DFT results

Q: What does DFT (LDA) give for a (11-20)-oriented film of Sn2SrGe2 (slab thickness of about 10 Å, surface indexed in the ordered cell)?
A: The density of states within about 0.2 eV of the Fermi level is 0.532 states/eV per atom.